DFT results

Crystal  System  Functional  Remark  Result
an N dangling bond (backed by two Si) with added F near the interface of Si3N4 on the polar faces of GaN  2.5 Å into the amorphous Si3N4 from interface 2, the N face, (000-1), of GaN against Si3N4  HSE  one site in one model; the passivant doesn't stay bonded at the defect; the defect moves or rebonds away from this site  net spin moment (charge state +1) 1 μB; length of the F atom's shortest bond, to Si (charge state +1) 1.591 Å; intrinsic atomic orbital (IAO) charge of the F atom (charge state +1) -0.52 e; largest Hirshfeld spin of one atom, on N (charge state +1) 0.52 μB
an O vacancy with added 2 F near the interface of monoclinic HfO2(001) on amorphous SiO2  5.9 Å into the monoclinic HfO2 from interface 1  HSE  one site in one model; its depth differs with its charge  net spin moment (charge state 0) 0.00 μB